Calculated properties

| crystal | space group | theory | result |
|---|---|---|---|
| V3Rh3Ir2 | Immm | DFT-r2SCAN | magnetisation 0.19 T; spin polarisation at Fermi level 11 % |
| Cr3Al | Immm | DFT-r2SCAN | mean Bader charge (Cr) -0.16 e; mean Bader charge (Al) 0.49 e |
| K₇O₂Cl₃ | I4/mmm, no. 139 | r²SCAN+rVV10 | computed band gap 1.27 eV |
| MnNi₃Pt₁₂ intermetallic | P4/mmm, no. 123 | DFT-r2SCAN | nearest neighbours (Ni–Pt) 2.71 Å; nearest neighbours (Pt–Pt) 2.72 Å; nearest neighbours (Mn–Pt) 2.74 Å |
| lanthanum zinc bismuth oxide LaZnBiO | P4/nmm, no. 129 | DFT-r2SCAN | quadrupole coupling size (Zn) 3.56 MHz; highest NQR line (Zn) 1.07 MHz; field gradient Vzz (Bi) 12.3 ×10²¹ V/m²; field gradient's asymmetry (Bi) 0.00; quadrupole coupling size (Bi) 125 MHz; highest NQR line (Bi) 20.9 MHz |
| HfNbMn intermetallic | I4mm, no. 107 | DFT-r2SCAN | mean interband ε2 from 800 to 2500 nm 28 |
| zirconium platinum gallium antimonide Zr₂Pt₂GaSb | I4̄2d, no. 122 | r²SCAN shifted to the HSE06 gap | computed onset above band gap 0.25 eV; onset of direct absorption at 10 per μm 2.14 eV; direct absorption at 589 nm 8.6 per μm; efficiency of an ideal solar cell 0.5 μm thick by direct absorption 24.1 % |
| CaGa₂Se₄ (calcium selenogallate) | I422, no. 97 | r²SCAN+rVV10 | nearest neighbours (Ga–Se) 2.41 Å; nearest neighbours (Ca–Se) 3.17 Å |
| LaPt₂Zn intermetallic | R3̄m, no. 166 | DFT-r2SCAN | interband ε2 (3 eV) 11; interband ε2 (5 eV) 6.6 |
| copper chromium sulfide Cu₂CrS₄ | I4̄2m, no. 121 | DFT-HSE06 | computed band gap 1.15 eV |
| nickel vanadium oxide NiV₃O₈ | P1, no. 1 | r²SCAN+U | site moments (Ni) 1.66 μB |
| C9H10BrIO | P-1 | r²SCAN+rVV10 | mean electron effective mass 14.00 m_e |